Computed values

Formula & Symmetry & Case & Functional & Remark & Result \\
\hline
BaCd4Al12S21 & Fmm2 & - & r²SCAN+rVV10 & - & ΔE_f -1.22 eV atom⁻¹ \\
ThTe (thorium monotelluride) & I4₁md & (103) facet & r²SCAN+rVV10 & - & surface energy γ 1.09 J/m² \\
Ti₂HgOTe₂ & P4/mmm & - & r2SCAN meta-GGA & - & bulk modulus K 28 GPa \\
Zr₃YN₄ (10-13) surface & P6₃mc & - & r2SCAN meta-GGA & - & surface energy γ 2.00 J/m² \\
Al₁₈AuPtBa₅ & P-1 & - & r2SCAN meta-GGA & - & ΔE_f -0.41 eV atom⁻¹ \\
Ti4Sb2S11 & P-1 & - & r²SCAN+rVV10 & - & V/N 23.4 Å^3/atom \\
CuAgBaSiSe₄ & I-4 & - & r2SCAN meta-GGA & - & bulk modulus K 49 GPa \\
VCaSi₂O₆ & C2/c & - & r²SCAN+U & - & total magnetic moment per atom 0.00 μ_B/atom \\
Zr₃Be₂Si₂Bi₂ & P-3m1 & - & r2SCAN meta-GGA & - & total magnetic moment per atom 0.00 μ_B/atom \\
W₂TlCsO₈ & P-3 & - & r²SCAN+U & the crystal is unstable & energy cost of O₂ loss -3.80 eV per molecule \\
Al₂BeGe₂O₈ (110) surface & I4₁/acd & alternative termination & r2SCAN meta-GGA & - & surface energy γ 2.35 J/m² \\
ScBiO₄ & P-1 & - & HSE06 hybrid DFT & - & calculated band-gap energy 2.13 eV \\
SnTiO₃ & R-3 & - & HSE06 hybrid DFT & - & total magnetic moment per atom 0.00 μ_B/atom \\
Pd2Cu3Hg2 & Cmmm & (010) surface & r2SCAN meta-GGA & - & work function 4.25 eV \\
AlReWSi & P4/nmm & - & r2SCAN meta-GGA & - & total magnetic moment per atom 0.00 μ_B/atom \\
SbC₂N₂F₅ (101) surface & Cmcm & - & r²SCAN+rVV10 & - & surface energy γ 0.12 J/m² \\